Computed values

* ordered Mg$_{0.25}$Zn$_{0.75}$O in P3m1, No. 156, neutral Zn vacancy (site 3 of 3), 32-atom cell: PBEsol avg. 1NN radial relaxation around the defect (+ outward, − inward) 0.158 angstrom, largest host-atom relaxation distance 0.187 angstrom
* rutile RhO$_{2}$(001) surface, 7.8 Å film: PBEsol (remark: doubtful: it includes the strain energy of another functional's geometry) surface energy γ 2.27 J/m^2
* Ga2AlP2As in P3m1: SevenNet-0 (machine-learned potential) heat of formation -0.48 eV atom⁻¹
* ordered Sn$_{0.25}$Si$_{0.75}$ in C2/m, No. 12: PET-MAD-S 1.6 (machine-learned potential) Voigt–Reuss–Hill shear modulus 43.12 GPa, modulus of elasticity (Hill average) 108.0 GPa, Voigt-Reuss-Hill Poisson ratio ν$_{VRH}$ 0.252, empirical Vickers hardness estimate 6.511 GPa, longitudinal sound speed in the polycrystalline material 6.000 km/s, aggregate shear-wave velocity V$_{S}$ 3.455 km/s
* HfMoCN(11$\bar{2}$0) surface in P3m1, No. 156, 8.9 Å film: PBE (remark: doubtful: it includes the strain energy of another functional's geometry) surface energy γ 2.60 J/m^2
* SnGe3 in R3m: r²SCAN calculated bandgap 0.00 eV
* TiSi in Cmmm, No. 65: PBE (remark: doubtful: it includes the strain energy of another functional's geometry) heat of formation -0.52 eV atom⁻¹; vs measured: TiSi (orthorhombic, Pnma): formation enthalpy -0.85 eV/atom
* Ta$_{2}$O$_{5}$(010) surface in Cmmm, No. 65, 6.5 Å film: PW91 valence band maximum below the vacuum level 5.65 eV